Q: What does LDA give for layered hexagonal (held flat) AlN with Y on 8.33% of the cation sites (stress-free, one quasi-random Al44Y4N48 cell) (remark: the same calculation in HSE06 missed its lab check)?
A: The calculated band gap (counting any defect levels) is 2.9 eV.

Q: What does HSE06 on r2SCAN+rVV10 geometries give for magnesium-doped ZrO₂, monoclinic P21/c polymorph, 3.12% cation-site substitution, 1.56% of O sites vacant as compensation (clamped to the polar phase's (001) plane at +2% biaxial strain, in its own lowest orientation, one quasi-random Zr31MgO63 cell) (remark: not checked against measurements)?
A: The calculated band gap (counting any defect levels) is 5.1 eV.